Computed values

amorphous Ca₀.₄Zr₀.₄Cu₀.₂ alloy
functional: DFT (r2SCAN)
remark: a learned potential made the glass; the alloy has partly unmixed
harmonic phonon specific heat at 100 K: 0.290 J/(g K)
harmonic phonon specific heat at 150 K: 0.335 J/(g K)
harmonic phonon specific heat at 200 K: 0.355 J/(g K)
harmonic phonon specific heat at 250 K: 0.364 J/(g K)
harmonic phonon specific heat at 300 K: 0.370 J/(g K)
harmonic phonon specific heat at 400 K: 0.375 J/(g K)

amorphous Ga79Si21 oxide
functional: r²SCAN+rVV10
remark: a learned potential made the glass
harmonic phonon specific heat at 500 K: 0.643 J/(g K)
harmonic phonon specific heat at 600 K: 0.671 J/(g K)

a-SiO₂–PbO (43.1 mol% SiO₂, 56.9 mol% PbO)
functional: r²SCAN+rVV10
remark: a learned potential made the glass
harmonic phonon specific heat at 500 K: 0.343 J/(g K)
harmonic phonon specific heat at 600 K: 0.357 J/(g K)

amorphous Hf oxynitride with 50% N
functional: r²SCAN+rVV10
remark: a learned potential made the glass
harmonic phonon specific heat at 500 K: 0.285 J/(g K)
harmonic phonon specific heat at 600 K: 0.295 J/(g K)